Simulation summary

formula, system, theory, remark, result
Co substituting for Ni at the Σ9 (221)[1-10] symmetric tilt grain boundary in CsCl-type NiAl, 1.35 solute atoms per nm², r2SCAN, a lower structure may exist; the solute's site lies off the boundary plane, nearest-neighbor Co-Al distance (shortest) 2.41 Å; nearest-neighbor Co-Ni distance (shortest) 2.64 Å; cobalt solute charge by Bader partitioning -2.14 e; extra boundary-normal displacement of the grains compared with the clean boundary (positive = expansion) -0.01 Å
cobalt substituting for Al at the Σ3 (112)[1-10] symmetric tilt grain boundary in L1₂ Al3Sc, number of solute atoms per unit GB area = 0.61 nm⁻², r2SCAN, -, nearest-neighbor Co-Al distance (shortest) 2.52 Å; nearest-neighbor Co-Sc distance (shortest) 2.70 Å; extra boundary-normal displacement of the grains compared with the clean boundary (positive = expansion) -0.03 Å